DFT results

gaseous Co(C8H7F3NO2)2 (C8H7F3NO2 has SMILES Cc1nc(C=C([O-])C(F)(F)F)oc1C), from the crystal with space group P21/c, 4 formula units per primitive cell by r2SCAN on an unrelaxed geometry taken from a crystal → energy of the S = 1/2 state relative to the S = 3/2 state 73 kJ/mol, energy of the S = 5/2 state relative to the S = 3/2 state 276 kJ/mol